Computed values

With HSE06, we obtain for orthorhombic TlAg4CuSe3 (Aem2) a theoretical band gap of 0.50 eV.
Calculations on MnPa2O6 (I4/mmm) with r2SCAN+U yield a density of 9.00 g/cm³ and an energy above competing phases of -64 meV/atom.
With r2SCANh, we obtain for monoclinic CsNaMoO4 (Pc) a theoretical band gap of 6.10 eV.
Calculations on cubic Sr2ScPaO6 (Fm-3m) (NSP calculation) with r²SCAN yield an energy of formation of -3.56 eV per atom.
With r²SCAN, we obtain for tetragonal SiO(SO4) (I422) an energy of formation of -1.92 eV per atom.
Calculations on TlCuBr2 (I-42d) with r2SCAN+rVV10 yield an energy of formation of -0.61 eV per atom.
With PBE, we obtain for hexagonal K3TeBr2 (P-62m) an energy of formation of -1.41 eV per atom.
With r²SCAN, we obtain for orthorhombic CsThI2Cl3 (Imma) a density of 3.66 g/cm³, an energy above competing phases of 65 meV/atom and a cohesive energy of 3.94 eV/atom.
With r²SCAN, we obtain for LiW2BO8 (Pc) (metal: Li) a reduction limit against Li of 2.61 V, a capacity for Li of the first step of reduction of 31 mAh/g, an oxidation limit against Li of 3.88 V and a capacity for Li of the first step of oxidation of 31 mAh/g.
Calculations on TiCoH6 (F-43m) with PBE yield an energy of formation of -0.10 eV per atom.
Calculations on CoAlO3 (R-3) with r²SCAN yield a bulk modulus of 263 GPa.
Calculations on monoclinic TaAsO4 (Cc) with r²SCAN yield an energy of formation of -2.29 eV per atom.
With r²SCAN, we obtain for hexagonal SrZnBiH (P6_3mc) a net moment of 0.00 μB per atom.
Calculations on rhombohedral Li2Pd2Sn (R3m) with r²SCAN yield a density of 7.45 g/cm³, an energy above competing phases of 20 meV/atom, a cohesive energy of 3.49 eV/atom and a states at Fermi level of 0.31 per eV per atom.
With r2SCAN+rVV10, we obtain for Rb3CrI5Cl (Amm2) a largest atomic moment of 2.90 μB, a magnetisation of 0.00 T and a lead of parallel spins over the best other order of -9 meV per magnetic atom.
Calculations on tetragonal Cs2AuSn (P-4m2) with r²SCAN yield an energy above competing phases of 36 meV/atom.